crystal & space group & system & experiment & functional & vacuum work function [eV] \\
\hline
Ag5Cu3 & I4mm & (100) surface, 7.9 Å film & - & WC & 4.20 \\
Pt5Ag4 (100) surface & I4/mmm & 8.5 Å thick film & - & SG4 & 4.68 \\
Y2Pt6Si & C2/m & (110) surface, 9.5 Å film & - & DFT-PBEsol & 3.92 \\
ZrNb2C3 (010) surface & Immm & 4.5 Å thick film & - & v2-sregTM & 3.16 \\
LaYCo2 (010) surface & Amm2 & 10.0 Å thick film & - & OFR2 & 3.11 \\
hexagonal dichromium nitride (10-10) surface & - & 8.2 Å thick film & Cr2N (P-31m): work function 3.45 eV (film, ion-plasma coating, glow-discharge cleaned, contact potential difference) & DFT-HSE06 & 4.34 \\
Ta2PtPd4 (100) surface & C2/m & 8.9 Å thick film & - & DFT (LDA) & 4.56 \\
Mg4Ag3 (100) surface & I4/mmm & 5.0 Å thick film & - & DFT-r2SCAN & 3.68 \\
KLiRhF6 (11-20) surface & P312 & 7.8 Å thick film & - & DFT-PBEsol & 6.92 \\
Ba3Ni2O6 (101) surface & I4/mmm & 11.4 Å thick film & - & BEEF-vdW & 4.45 \\
BaAg2AlSe4 (001) surface & I222 & 12.0 Å thick film & - & DFT-PBEsol & 5.59 \\
Fe4Co3 & - & (001)-cut slab, thickness ≈ 10 Å, indexed as {100} in the underlying cubic cell, Ru substituted for the outermost Fe & - & DFT (LDA) & 5.16 \\